Computed values

At the r2SCAN level, the (0001) surface of L11 PtAg in R-3m (slab: large) shows a ΔE_H2O* (r2SCAN) of -0.26 eV. According to r2SCAN, Al8NbMo3N16H8 (0001) in P63/mmc has a ΔE_H2O* (r2SCAN) of -0.15 eV. According to r2SCAN, Co3NiIr2 (001) in C2/m has a ΔE_H2O* (r2SCAN) of -0.46 eV, a ΔE_NH3* (r2SCAN) of -0.84 eV and a r²SCAN relative adsorption energy ΔΔE_ads(H2O − NH3) of 0.39 eV. According to r2SCAN, Ni8Pt8B (102) in I4/mmm has a ΔE_H2O* (r2SCAN) of -0.63 eV, a ΔE_NH3* (r2SCAN) of -1.05 eV and a r²SCAN relative adsorption energy ΔΔE_ads(H2O − NH3) of 0.41 eV. According to r2SCAN, Ir2AgSn (111) in Fm-3m (slab: large) has a ΔE_H2O* (r2SCAN) of -0.36 eV, a ΔE_NH3* (r2SCAN) of -0.50 eV and a r²SCAN relative adsorption energy ΔΔE_ads(H2O − NH3) of 0.14 eV. At the r2SCAN level, MgNiIr4Zn2 (010) in Pmn21 (slab: large) shows a ΔE_H2O* (r2SCAN) of -0.38 eV, a ΔE_NH3* (r2SCAN) of -1.02 eV and a r²SCAN relative adsorption energy ΔΔE_ads(H2O − NH3) of 0.64 eV. At the r2SCAN level, Cu6PtO8 (010) in Pmmm (slab: large) shows a ΔE_H2O* (r2SCAN) of -0.97 eV, a ΔE_NH3* (r2SCAN) of -1.49 eV and a r²SCAN relative adsorption energy ΔΔE_ads(H2O − NH3) of 0.52 eV. According to r2SCAN, Ag2AuF in R3m (remark: −0.71 eV on another face) has a ΔE_H2O* (r2SCAN) of -0.92 eV. According to r2SCAN, the (100) surface of Cu6IrO8 in P-1 (slab: large) has a ΔE_H2O* (r2SCAN) of -0.92 eV, a ΔE_NH3* (r2SCAN) of -1.16 eV and a r²SCAN relative adsorption energy ΔΔE_ads(H2O − NH3) of 0.23 eV. At the r2SCAN level, ReNi2 (010) in Immm (slab: large) shows a ΔE_H2O* (r2SCAN) of -0.61 eV. According to r2SCAN, WRe2Ni9 (10-10) in P63/mmc (slab: large) has a ΔE_H2O* (r2SCAN) of -0.55 eV, a ΔE_NH3* (r2SCAN) of -1.07 eV and a r²SCAN relative adsorption energy ΔΔE_ads(H2O − NH3) of 0.53 eV. At the r2SCAN level, Cu15Sb4BTe20 in I-4 shows a ΔE_H2O* (r2SCAN) of -0.51 eV, a ΔE_NH3* (r2SCAN) of -0.73 eV and a r²SCAN relative adsorption energy ΔΔE_ads(H2O − NH3) of 0.22 eV. According to r2SCAN, Co6Pt18BP3 (001) in Pmmm has a ΔE_H2O* (r2SCAN) of -0.51 eV. At the r2SCAN level, Ba2Mg5Ag5 (001) in Pmmm shows a ΔE_H2O* (r2SCAN) of -0.78 eV, a ΔE_NH3* (r2SCAN) of -0.78 eV and a r²SCAN relative adsorption energy ΔΔE_ads(H2O − NH3) of 0.00 eV. At the r2SCAN level, Cu3Al (112) in I4/mmm (slab: large) shows a ΔE_H2O* (r2SCAN) of -0.41 eV. At the r2SCAN level, the (001) surface of IrB in Pnma (slab: large) shows a ΔE_H2O* (r2SCAN) of -0.97 eV, a ΔE_NH3* (r2SCAN) of -1.41 eV and a r²SCAN relative adsorption energy ΔΔE_ads(H2O − NH3) of 0.43 eV. According to r2SCAN, Ni3Ir4Zn (0001) in P-6m2 (slab: large) has a ΔE_H2O* (r2SCAN) of -0.60 eV, a ΔE_NH3* (r2SCAN) of -1.07 eV and a r²SCAN relative adsorption energy ΔΔE_ads(H2O − NH3) of 0.46 eV. At the r2SCAN level, γ-TiCu (001) in P4/nmm (slab: large) shows a ΔE_H2O* (r2SCAN) of -0.43 eV, a ΔE_NH3* (r2SCAN) of -0.66 eV and a r²SCAN relative adsorption energy ΔΔE_ads(H2O − NH3) of 0.23 eV. At the r2SCAN level, the (0001) surface of MnCo2Si2 in P-3m1 (slab: large) shows a ΔE_H2O* (r2SCAN) of -0.31 eV. According to r2SCAN, Ni3Pt5 (0001) in P-3m1 (slab: large) has a ΔE_H2O* (r2SCAN) of -0.34 eV, a ΔE_NH3* (r2SCAN) of -1.08 eV and a r²SCAN relative adsorption energy ΔΔE_ads(H2O − NH3) of 0.74 eV. At the r2SCAN level, CoIr (0001) in P-3m1 (slab: large) shows a ΔE_H2O* (r2SCAN) of -0.27 eV. At the r2SCAN level, MoIrPt2 (001) in C2/m (slab: large) shows a ΔE_H2O* (r2SCAN) of -0.55 eV, a ΔE_NH3* (r2SCAN) of -1.21 eV and a r²SCAN relative adsorption energy ΔΔE_ads(H2O − NH3) of 0.66 eV. According to r2SCAN, Ru3IrB4 in P-6m2 (slab: large) (remark: −1.02 eV on another face) has a ΔE_H2O* (r2SCAN) of -0.80 eV. According to r2SCAN, Co7Ni3 (115) in Amm2 has a ΔE_H2O* (r2SCAN) of -0.41 eV, a ΔE_NH3* (r2SCAN) of -0.73 eV and a r²SCAN relative adsorption energy ΔΔE_ads(H2O − NH3) of 0.32 eV. At the r2SCAN level, RhIrCu2B2 in Cc (slab: large) (remark: −0.59 eV and −0.93 eV on other faces) shows a ΔE_H2O* (r2SCAN) of -0.67 eV. According to r2SCAN, B20 CoSi in P213 (slab: large) (remark: −0.26 eV on another face) has a ΔE_H2O* (r2SCAN) of -0.71 eV. According to r2SCAN, the (0001) surface of LiTiW3Si8N16 in R3m has a ΔE_H2O* (r2SCAN) of -0.95 eV. At the r2SCAN level, Co7IrPt24 (111) in Pm-3m (slab: large) shows a ΔE_H2O* (r2SCAN) of -0.63 eV, a ΔE_NH3* (r2SCAN) of -1.37 eV and a r²SCAN relative adsorption energy ΔΔE_ads(H2O − NH3) of 0.74 eV. At the r2SCAN level, the (001) surface of WPt in Pmma (slab: large) shows a ΔE_H2O* (r2SCAN) of -0.36 eV, a ΔE_NH3* (r2SCAN) of -0.78 eV and a r²SCAN relative adsorption energy ΔΔE_ads(H2O − NH3) of 0.42 eV. According to r2SCAN, PtRhO2 (0001) in R-3m (slab: large) has a ΔE_H2O* (r2SCAN) of -1.32 eV, a ΔE_NH3* (r2SCAN) of -2.12 eV and a r²SCAN relative adsorption energy ΔΔE_ads(H2O − NH3) of 0.80 eV. At the r2SCAN level, Ir3O7 (100) in P21/c (slab: large) shows a ΔE_H2O* (r2SCAN) of -0.23 eV. According to r2SCAN, Ni9IrPt2 (31-3) in C2/m (slab: large) has a ΔE_H2O* (r2SCAN) of -0.55 eV, a ΔE_NH3* (r2SCAN) of -0.94 eV and a r²SCAN relative adsorption energy ΔΔE_ads(H2O − NH3) of 0.39 eV.